- SrBeSi in P6_3/mmc, No. 194: DFT (r2SCAN) shear modulus μ 50 GPa, modulus of elasticity 117 GPa